Calculated properties

formula; space group; method; near-Fermi-level density of states (DOS, window half-width ≈ 0.2 eV) [states/eV per atom]
Ti₄GaC₂S; P6̄m2; hybrid DFT (HSE06); 0.203